At the r2SCAN on r2SCAN+rVV10 geometries level, a surface Al atom (bonded to 6 Ru and 2 Al, and to N and Ta of the adsorbate; 0.2 Å above the adsorbate-free surface's top heavy atom) beside reacted Ta(NMe2)5 (split into C8H24N4Ta (on Al and Ru), C2H5N (on Al and Ru) and H (on Ru)) on bare RuAl(110) (coverage 1.00 per nm²) (remark: other products may be lower) shows a Bader charge of Al (ground state) of 1.87 e and a Bader charge of Al (with the core hole, counting its charge) of 0.60 e.
At the r²SCAN level, a substitutional Al dopant in Re [P63/mmc] shows a Bader charge of Al of 1.99 e, a magnetic moment of Al of 0.0 μB, a relaxation volume of -0.2 Å³ and a shortest Al-Re distance of 2.76 Å.
According to r²SCAN, the complex formed by substitutional B on the Al site and a N-site vacancy in 2H-AlN (charge +3) has a Bader charge of Al (mean over 2 atoms 3.5 Å from the defect's centre) of 2.40 e, a Bader charge of Al (mean over 2 atoms 3.7 Å from the defect's centre) of 2.40 e and a Bader charge of N (one atom 5.3 Å from the defect's centre) of -2.43 e.
According to r2SCAN on r2SCAN+rVV10 geometries, a surface Al atom (bonded to 5 O, and to N of the adsorbate; 1.9 Å below the adsorbate-free surface's top heavy atom) beside reacted Al(NMe2)3 (turned into C6H19AlN3 (with H from the slab, on Al and O)) on amorphous Al2O3 with 7.2 OH per nm² (coverage 0.90 per nm²) (remark: one small patch, and a learned potential made the glass; the surface is metastable, as it has a lower form; other products may be lower) has a Bader charge of Al (ground state) of 2.50 e and a Bader charge of Al (with the core hole, counting its charge) of 2.89 e.
At the r²SCAN level, an Al atom dissolved interstitially in amorphous Nb2O5 (charge +3, mean over cells) (remark: a learned potential made the glass) shows a Bader charge of Al (at the start of migration) of 2.59 e, a net spin moment (at the start of migration) of 0 μB, a distance from Al to its nearest atom (at the start of migration) of 1.75 Å and a strain energy of the glass (at the start of migration) of 3.95 eV.
According to r²SCAN, an Al atom dissolved interstitially in amorphous Al2SiO5 (charge 0, mean over cells) (remark: a learned potential made the glass) has a Bader charge of Al (at the transition state of migration) of 1.79 e, a net spin moment (at the transition state of migration) of 1 μB, a distance from Al to its nearest atom (at the transition state of migration) of 1.81 Å and a strain energy of the glass (at the transition state of migration) of 7.37 eV.
At the r²SCAN level, the complex formed by substitutional Al on the Zn site and a Zn-site vacancy in zincite (ZnO) (charge -1, atom: Al with 4 O at 1.73 to 1.80 Å, part of the defect) shows a Bader charge of Al (ground state) of 2.47 e.
At the r2SCAN on r2SCAN+rVV10 geometries level, an Al atom (in C3H10AlN; bonded to H and N, and to Ni and Si of the surface) of reacted AlH3(NMe3) (split into C3H11AlN (on Ni and Si) and H (on Si)) on bare NiSi(010), in the setting Pnma, whose b is the shortest axis (coverage 0.89 per nm²) (remark: the thin slab distorts; the surface is metastable, as it has a lower form; other products may be lower) shows a Bader charge of Al (ground state) of 2.09 e, a Bader charge of Al (with the core hole, counting its charge) of 0.99 e and an adsorbate's gain of Bader electrons with the core hole (which overstates the charge transfer) of 1.91.
At the r2SCAN on r2SCAN+rVV10 geometries level, a surface Al atom (bonded to 6 Al, and to Br of the adsorbate; 0.3 Å above the adsorbate-free surface's top heavy atom) beside reacted HBr (split into Br (on Al) and H (on Al)) on adsorbate-free Al (111) facet (coverage 0.91 per nm²) (remark: other products may be lower) shows a Bader charge of Al (ground state) of 0.73 e and a Bader charge of Al (with the core hole, counting its charge) of -0.53 e.
At the r²SCAN level, Al dissolved interstitially in amorphous silicon nitride SiN:H with 20% H (charge +1, mean over cells) (remark: the glass is a bond-switching model; the guest binds to a flaw of the glass in some cells) shows a Bader charge of Al (at the start of migration) of 2.48 e, a net spin moment (at the start of migration) of 0 μB, a distance from Al to its nearest atom (at the start of migration) of 1.68 Å and a strain energy of the glass (at the start of migration) of 6.06 eV.
At the r²SCAN level, the complex formed by substitutional Al on the Si site and an interstitial O atom in 4H-SiC (4H polytype, charge -1, on the Si site with 4 C at 1.88 to 1.89 Å, atom: Al with 4 C at 1.99 to 2.07 Å and 1 O at 2.20 Å, part of the defect) shows a Bader charge of Al (ground state) of 2.32 e.
According to r²SCAN, an Al atom dissolved interstitially in amorphous Sc2O3 (charge +1, mean over cells' lowest sites) (remark: a learned potential made the glass; charge or spin leaves the guest in some cells) has a Bader charge of Al of 2.02 e and a net spin moment of 0 μB.
According to r2SCAN on r2SCAN+rVV10 geometries, an Al atom (bonded to O and 2 C, and to O of the surface) of intact adsorbed AlMe2(OiPr) on OH/H-terminated Si(100)-(2×1) (one of each per dimer, all OH on the same side of the dimer row) (coverage 0.85 per nm²) has a Bader charge of Al (ground state) of 2.37 e, a Bader charge of Al (with the core hole, counting its charge) of 2.58 e and an adsorbate's gain of Bader electrons with the core hole (which overstates the charge transfer) of 0.15.
At the r2SCAN on r2SCAN+rVV10 geometries level, an Al atom (bonded to 3 H and N) of gaseous trihydrido(trimethylamine)aluminium (AlH3(NMe3)) (isolated molecule) shows a Bader charge of Al (ground state) of 2.21 e and a Bader charge of Al (with the core hole, counting its charge) of 2.20 e.
According to r²SCAN, Al migration by the vacancy mechanism in W [Im-3m] (on W's site, paired with a vacancy of W) has a Bader charge of Al (at the transition state) of 1.64 e, a magnetic moment of Al (at the transition state) of 0.0 μB, a relaxation volume (at the transition state) of -6.0 Å³ and a shortest Al-W distance (at the transition state) of 2.69 Å.
At the r²SCAN level, substitutional Al on the W site in tungsten carbide (W2C) [P-31m] shows a Bader charge of Al of 2.21 e, a magnetic moment of Al of 0.0 μB, a relaxation volume of -1.3 Å³ and a shortest Al-C distance of 2.10 Å.
At the r2SCAN+rVV10 level, one Al atom on free-standing monolayer 1H-MoS2 with one Mo vacancy (where it lands) shows a Bader charge of Al of 2.38 e, a Hirshfeld moment of Al of 0.08 μB, a net spin moment of 3 μB and a shortest Al-S distance of 2.41 Å.
According to r2SCAN on r2SCAN+rVV10 geometries, an Al atom (in C2H6Al; bonded to 2 C, and to F of the surface) of reacted AlMe3 (split into C2H6AlF (with F from the slab, with no bond to the surface) and CH3 (on Si)) on β-Si3N4(0001) with 6.0 F and 6.0 NH per nm² (coverage 0.67 per nm²) (remark: other products may be lower) has a Bader charge of Al (ground state) of 2.31 e, a Bader charge of Al (with the core hole, counting its charge) of 2.42 e and an adsorbate's gain of Bader electrons with the core hole (which overstates the charge transfer) of 0.19.
According to r²SCAN, an extra Al atom in amorphous La2Si2O7 (charge +2, mean over cells' lowest sites) (remark: a learned potential made the glass; charge or spin leaves the guest in some cells) has a Bader charge of Al of 2.25 e and a net spin moment of 1 μB.
At the r²SCAN level, Al on Nb's site in Nb4N3 [I4/mmm] (the lowest of the inequivalent sites) shows a Bader charge of Al of 2.27 e, a magnetic moment of Al of 0.0 μB, a relaxation volume of -3.5 Å³ and a shortest Al-N distance of 2.05 Å.
According to r2SCAN on r2SCAN+rVV10 geometries, an Al atom (bonded to O and 2 C, and to 3 Ru of the surface) of intact adsorbed AlMe2(OiPr) on adsorbate-free Ru (0001) facet (coverage 0.99 per nm²) (remark: at best metastable, as a reacted form is lower) has a Bader charge of Al (ground state) of 2.29 e, a Bader charge of Al (with the core hole, counting its charge) of 1.95 e and an adsorbate's gain of Bader electrons with the core hole (which overstates the charge transfer) of 1.10.
At the r²SCAN level, vacancy-assisted Al migration in Ru-Ti compound RuTi [Pm-3m] (on Ru's site, paired with a vacancy of Ru) (remark: a structure wasn't relaxed in its final electronic state) shows a Bader charge of Al (in the lowest state) of 0.13 e, a magnetic moment of Al (in the lowest state) of 0.0 μB, a relaxation volume (in the lowest state) of -1.2 Å³, a shortest Al-Ti distance (in the lowest state) of 2.69 Å and a shortest Al-Ru distance (in the lowest state) of 3.01 Å.
According to r²SCAN, the Al-Sc compound Al3Sc [Pm-3m] (L12 structure) has a Bader charge of Al (on the site beside 8 Al and 4 Sc) of -0.41 e and a Bader charge of Sc (on the site beside 12 Al) of 1.24 e.
At the r2SCAN on r2SCAN+rVV10 geometries level, an Al atom (bonded to 3 C, and to O of the surface) of intact adsorbed Al2Me6 on α-cristobalite SiO2(101) with 4.9 single silanols per nm² (coverage 0.61 per nm²) (remark: partly dissociated, with a bond stretched by over 18%) shows a Bader charge of Al (ground state) of 2.32 e, a Bader charge of Al (with the core hole, counting its charge) of 2.42 e and an adsorbate's gain of Bader electrons with the core hole (which overstates the charge transfer) of 0.13.
At the r2SCAN on r2SCAN+rVV10 geometries level, an Al atom (bonded to 3 Cl, and to F of the surface) of intact adsorbed AlCl3 on fluorinated MgO(111), with 13.1 bridging F per nm² (coverage 1.09 per nm²) shows a Bader charge of Al (ground state) of 2.40 e, a Bader charge of Al (with the core hole, counting its charge) of 2.61 e and an adsorbate's gain of Bader electrons with the core hole (which overstates the charge transfer) of 0.10.
At the r²SCAN level, interstitial Al (Al(i)) diffusion in hafnium nitride (HfN) [Fm-3m] shows a Bader charge of Al (at the transition state) of 1.78 e, a magnetic moment of Al (at the transition state) of 0.0 μB, a relaxation volume (at the transition state) of 22.3 Å³, a shortest Al-N distance (at the transition state) of 1.82 Å and a shortest Al-Hf distance (at the transition state) of 2.24 Å.
According to r²SCAN, an Al atom (bonded to 3 O at 1.80 to 1.91 Å, 1 W at 2.65 Å and 1 Al at 2.81 Å; 2.4 Å into the amorphous Al2O3 from the electrode's outer plane) in a stack of a-Al2O3 between tungsten (110) contacts (remark: one small model of the interface; the stack has a lower, rebuilt form) has a Bader charge of Al (ground state) of 2.23 e and a gain of electrons on the atom with a core hole (in the bands within about 1 eV of the Fermi level) of 0.03.
At the r²SCAN level, vacancy-assisted Al migration in molybdenum carbide (MoC) [P-6m2] (on Mo's site, paired with a vacancy of Mo) shows a Bader charge of Al (at the transition state) of 2.38 e, a magnetic moment of Al (at the transition state) of 0.0 μB, a relaxation volume (at the transition state) of 0.3 Å³, a shortest Al-C distance (at the transition state) of 2.19 Å and a shortest Al-Mo distance (at the transition state) of 2.80 Å.
At the r²SCAN level, interstitial Al in a-SiCN:H with 39 at.% H (charge +2, mean over cells' lowest sites) (remark: the glass is a bond-switching model; charge or spin leaves the guest in some cells) shows a Bader charge of Al of 2.29 e and a net spin moment of 1 μB.
According to r²SCAN, Al migration by the vacancy mechanism in MoN [Pnma] (on Mo's site, paired with a vacancy of Mo, axes b < c < a) (remark: a structure wasn't relaxed in its final electronic state) has a Bader charge of Al (in the lowest state) of 2.51 e, a magnetic moment of Al (in the lowest state) of 0.0 μB, a relaxation volume (in the lowest state) of -7.6 Å³ and a shortest Al-N distance (in the lowest state) of 2.01 Å.
At the r2SCAN+rVV10 level, one Al adatom on unsupported graphene with a double vacancy whose 4 dangling bonds are each capped by one H (where it lands) shows a Bader charge of Al of 0.79 e, a Hirshfeld moment of Al of 0.14 μB, a net spin moment of 1 μB and a shortest Al-C distance of 2.32 Å.
At the r²SCAN level, the complex formed by substitutional Al on the Ti site and substitutional F on the O site in anatase (TiO2) (charge 0, atom: Al with 5 O at 1.85 to 1.90 Å and 1 F at 1.91 Å, part of the defect) shows a Bader charge of Al (ground state) of 2.53 e.